Simulation summary

At the r2SCAN meta-GGA level, monoclinic Ca2O6PtSc [P2_1/c] shows a number of electrons in occupied 5d states per Pt atom of 7.3, an occupied Pt 5d band center relative to the Fermi level of -4.52 eV, a number of electrons in occupied 3d states per Sc atom of 1.3, an occupied Sc 3d band center relative to the Fermi level of -3.22 eV, a number of electrons in occupied 2p states per O atom of 5.1 and an occupied O 2p band center relative to the Fermi level of -2.78 eV.
According to r2SCAN+U, monoclinic BaNiO6Re [C2] has an electron DOS effective mass of 2.1 m0, an effective density of states in the conduction band at 300 K of 7.5e+19 per cm³, an energy separation to the next conduction band of the same spin of 1.12 eV, an E_CBM(opposite spin) − E_CBM of 0.82 eV, a hole mass of 4.7 m0 and a mh* (DOS) of 3.8 m0.
At the r2SCAN+rVV10 level, C4H12Br4Se2Te [P21/c] shows a C11 of 14.1 GPa, a C12 of 11.8 GPa, a C13 of 5.4 GPa, a C22 of 20.7 GPa, a C23 of 8.9 GPa and a C33 of 19.5 GPa.
At the r2SCAN meta-GGA level, orthorhombic O6Pd3Rh [Cmmm] shows a total magnetic moment per atom of 0.00 μB per atom.
At the r2SCAN meta-GGA level, Mn4ZnGeN2 [P-6m2] shows a Mn 3d contribution to N(EF) in states per eV per Mn atom of 0.53, a Zn 3d contribution to N(EF) in states per eV per Zn atom of 0.008, a Ge 4s contribution to N(EF) in states per eV per Ge atom of 0.053, a Ge 4p contribution to N(EF) in states per eV per Ge atom of 0.25 and a N 2p contribution to N(EF) in states per eV per N atom of 0.21.
At the r2SCAN meta-GGA level, hexagonal F6GdRb2 [P-62m] shows an electronic density of states at the Fermi level N(EF) of 1.00 per eV per atom.
According to r2SCAN+rVV10, C4H5O4NS [P-1] has an elastic shear modulus of 6.2 GPa, an elastic modulus of 16.2 GPa, a Poisson's ratio of 0.30, a ρ of 1.87 g cm⁻³, a bulk modulus of 13.2 GPa and an A^U of 4.2.
At the r2SCAN meta-GGA level, tetragonal Au3CoLa4 [P4/mmm] shows a NN La–Co separation of 3.15 Å and a NN La–Au separation of 3.25 Å.